Calculated properties

zinc-blende BAs, N_As defect, defect charge -1, 1 unpaired spin, with off-site relaxation of N / DFT-PBEsol (remark: from a small supercell, whose images affect the defect strongly) / distance r(N–B) to the 3 nearest B atoms adjacent to N or to its site before relaxation: 1.56 angstrom / k_stretch(N–B) for the 3 nearest B neighbouring N or its starting site: 9.5 eV/Å² / interatomic distance between N and the 4th nearest of the boron atoms neighboring it or its starting position: 2.77 angstrom / N–B bond-stretching force constant (4th closest B atom among the neighbours of N and of its original site): -0.3 eV/Å²